At the HSE level, carbon substituting for oxygen (CO) in rock-salt MgO (lowest formation energy configuration for each q) (remark: the supercell may bias an open shell's anisotropy; not checked against measurements) shows a lowest principal value of the elastic dipole (positive if it expands the crystal) (charge -1, Fermi level at the valence band top) of 6.2 eV, a middle principal value of the elastic dipole (positive if it expands the crystal) (charge -1, Fermi level at the valence band top) of 12.2 eV and a highest principal value of the elastic dipole (positive if it expands the crystal) (charge -1, Fermi level at the valence band top) of 12.2 eV.
According to HSE, chromium substituting for aluminum (CrAl) in wurtzite AlN (lowest formation energy configuration for each q) (remark: not checked against measurements) has a lowest principal value of the elastic dipole (positive if it expands the crystal) (charge -1, Fermi level at the valence band top) of -0.4 eV, a middle principal value of the elastic dipole (positive if it expands the crystal) (charge -1, Fermi level at the valence band top) of 12.9 eV and a highest principal value of the elastic dipole (positive if it expands the crystal) (charge -1, Fermi level at the valence band top) of 12.9 eV.
At the HSE level, interstitial C in HfZrO4 (space group Pc) (an ordered alloy, in the lowest form on its migration path) (remark: a rival form or path lies close; not checked against measurements) shows a lowest principal value of the elastic dipole (positive if it expands the crystal) (charge +4, Fermi level at the valence band top) of 9.0 eV, a middle principal value of the elastic dipole (positive if it expands the crystal) (charge +4, Fermi level at the valence band top) of 20.5 eV and a highest principal value of the elastic dipole (positive if it expands the crystal) (charge +4, Fermi level at the valence band top) of 28.3 eV.
According to DD-r2SCAN, the vacancy–arsenic complex (VGa–AsGa) in zinc-blende AsGa (space group F-43m, No. 216) (lowest formation energy configuration for each q) has a lowest principal value of the elastic dipole (positive if it expands the crystal) (charge -2, Fermi level at the valence band top) of -5.2 eV, a middle principal value of the elastic dipole (positive if it expands the crystal) (charge -2, Fermi level at the valence band top) of -3.8 eV and a highest principal value of the elastic dipole (positive if it expands the crystal) (charge -2, Fermi level at the valence band top) of -3.0 eV.
According to DD-r2SCAN, the fluorine–carbon complex (FC–CSi) in 4H-CSi (space group P63mc, No. 186) (lowest formation energy configuration for each q) (remark: not checked against measurements) has a lowest principal value of the elastic dipole (positive if it expands the crystal) (charge +1, Fermi level at the valence band top) of -14.9 eV, a middle principal value of the elastic dipole (positive if it expands the crystal) (charge +1, Fermi level at the valence band top) of -2.7 eV and a highest principal value of the elastic dipole (positive if it expands the crystal) (charge +1, Fermi level at the valence band top) of 6.6 eV.
According to DD-r2SCAN, C on Al's site next to F on O's site in α-Al2O3 (space group R-3c) (in its lowest form at each charge) (remark: the supercell may bias an open shell's anisotropy; not checked against measurements) has a lowest principal value of the elastic dipole (positive if it expands the crystal) (charge +1, Fermi level at the valence band top) of -9.4 eV, a middle principal value of the elastic dipole (positive if it expands the crystal) (charge +1, Fermi level at the valence band top) of -8.0 eV and a highest principal value of the elastic dipole (positive if it expands the crystal) (charge +1, Fermi level at the valence band top) of 14.7 eV.
At the r²SCAN level, iron substituting for gallium (FeGa) in beta-Ga2O3 (lowest formation energy configuration for each q) (remark: the supercell may bias an open shell's anisotropy; not checked against measurements) shows a lowest principal value of the elastic dipole (positive if it expands the crystal) (charge -1, Fermi level at the valence band top) of 5.0 eV, a middle principal value of the elastic dipole (positive if it expands the crystal) (charge -1, Fermi level at the valence band top) of 5.5 eV and a highest principal value of the elastic dipole (positive if it expands the crystal) (charge -1, Fermi level at the valence band top) of 7.7 eV.
At the HSE level, the titanium–carbon complex (TiHf–CO) in monoclinic HfO2 (lowest formation energy configuration for each q) (remark: not checked against measurements) shows a lowest principal value of the elastic dipole (positive if it expands the crystal) (charge +2, Fermi level at the valence band top) of -7.0 eV, a middle principal value of the elastic dipole (positive if it expands the crystal) (charge +2, Fermi level at the valence band top) of -4.7 eV and a highest principal value of the elastic dipole (positive if it expands the crystal) (charge +2, Fermi level at the valence band top) of 2.9 eV.
According to HSE, Cu on Y's site in cubic Y2O3 (space group Ia-3) (in its lowest form at each charge) (remark: the supercell may bias an open shell's anisotropy; not checked against measurements) has a lowest principal value of the elastic dipole (positive if it expands the crystal) (charge -1, Fermi level at the valence band top) of -7.4 eV, a middle principal value of the elastic dipole (positive if it expands the crystal) (charge -1, Fermi level at the valence band top) of -1.6 eV and a highest principal value of the elastic dipole (positive if it expands the crystal) (charge -1, Fermi level at the valence band top) of 1.7 eV.
According to DD-r2SCAN, the oxygen–aluminum complex (OC–AlC) in C (space group Fd-3m, No. 227) (lowest formation energy configuration for each q) has a lowest principal value of the elastic dipole (positive if it expands the crystal) (charge +1, Fermi level at the valence band top) of 23.3 eV, a middle principal value of the elastic dipole (positive if it expands the crystal) (charge +1, Fermi level at the valence band top) of 35.0 eV and a highest principal value of the elastic dipole (positive if it expands the crystal) (charge +1, Fermi level at the valence band top) of 35.0 eV.
According to HSE, a nitrogen-on-boron antisite defect (NB) in c-BN (lowest formation energy configuration for each q) (remark: not checked against measurements) has a lowest principal value of the elastic dipole (positive if it expands the crystal) (charge +1, Fermi level at the valence band top) of -4.1 eV, a middle principal value of the elastic dipole (positive if it expands the crystal) (charge +1, Fermi level at the valence band top) of -4.1 eV and a highest principal value of the elastic dipole (positive if it expands the crystal) (charge +1, Fermi level at the valence band top) of 18.4 eV.
At the DD-r2SCAN level, a zinc-on-indium antisite defect (ZnIn) in indium gallium zinc oxide (InGaZnO4) (space group P2/m, No. 10) (ordered-cation model, ground-state structure for each q) (remark: the supercell may bias an open shell's anisotropy; not checked against measurements) shows a lowest principal value of the elastic dipole (positive if it expands the crystal) (charge 0) of -9.0 eV, a middle principal value of the elastic dipole (positive if it expands the crystal) (charge 0) of -7.6 eV and a highest principal value of the elastic dipole (positive if it expands the crystal) (charge 0) of -2.4 eV.